We ran r2SCAN meta-GGA on CuPt2Ta in I4/mmm, No. 139 and found that its ΔH_f is -0.62 eV atom⁻¹.
When Ni2O4Zn in Cm, No. 8 is calculated with r²SCAN+U, the ΔH_f is -1.18 eV atom⁻¹.
When LiRh3 in Imm2, No. 44 is calculated with r2SCAN meta-GGA, the ΔH_f is -0.14 eV atom⁻¹.
We ran r2SCAN meta-GGA on InRuSc in Cmcm, No. 63 and found that its ΔH_f is -0.49 eV atom⁻¹.
When BaIn2Te4 in P4/nbm, No. 125 is calculated with r²SCAN+rVV10, the ΔH_f is -0.96 eV atom⁻¹.
When Eu2GdO6Sb in I4/m, No. 87 is calculated with r2SCAN meta-GGA, the ΔH_f is -2.83 eV atom⁻¹.
We ran r²SCAN+rVV10 on C3H6N4O in P21/c, No. 14 and found that its ΔH_f is -0.11 eV atom⁻¹.
When Ge2IrPtSr in P4/nmm, No. 129 is calculated with r2SCAN meta-GGA, the ΔH_f is -0.79 eV atom⁻¹.
When V2MoSe4S2 in P3m1 is calculated with r²SCAN+rVV10, the ΔH_f is -0.87 eV atom⁻¹.
When AuClO2Sr2 in R-3m, No. 166 is calculated with r2SCAN meta-GGA, the ΔH_f is -2.32 eV atom⁻¹.
When Co5Ge2 in P63cm, No. 185 is calculated with r2SCAN meta-GGA, the ΔH_f is 0.02 eV atom⁻¹.
We ran r2SCAN meta-GGA on Ge3MgPt4Sr2 in P-4m2, No. 115 and found that its ΔH_f is -0.87 eV atom⁻¹.
We ran r2SCAN meta-GGA on HfRuTi2 in P4/mmm, No. 123 and found that its ΔH_f is -0.37 eV atom⁻¹.
We ran r2SCAN meta-GGA on Sc2HfZn in P4/mmm and found that its ΔH_f is -0.17 eV atom⁻¹.
We ran r2SCAN meta-GGA on F6HgLiMg in C2/c, No. 15 and found that its ΔH_f is -2.51 eV atom⁻¹.
We ran r2SCAN meta-GGA on GeLaRh6Sb3 in P-6m2, No. 187 and found that its ΔH_f is -0.68 eV atom⁻¹.
We ran r2SCAN meta-GGA on Au2FePd3 in Cmmm, No. 65 and found that its ΔH_f is -0.15 eV atom⁻¹.
When V2CoPd in P4/mmm is calculated with r2SCAN meta-GGA, the ΔH_f is -0.15 eV atom⁻¹.
We ran r2SCAN meta-GGA on AlCCrV in P63mc, No. 186 and found that its ΔH_f is -0.35 eV atom⁻¹.
We ran r2SCAN meta-GGA on Au6Ca5Sc in Cmmm, No. 65 and found that its ΔH_f is -0.81 eV atom⁻¹.
When Ce2N6Na3Np in C2/m, No. 12 is calculated with r2SCAN meta-GGA, the ΔH_f is -1.06 eV atom⁻¹.
We ran r2SCAN meta-GGA on Na4CdZnSi4O12 in C2 and found that its ΔH_f is -2.50 eV atom⁻¹.
When AsBiZr2 in R-3m, No. 166 is calculated with r2SCAN meta-GGA, the ΔH_f is -0.87 eV atom⁻¹.
When AmFeO6Sr2 in Fm-3m, No. 225 is calculated with r²SCAN+U, the ΔH_f is -2.72 eV atom⁻¹.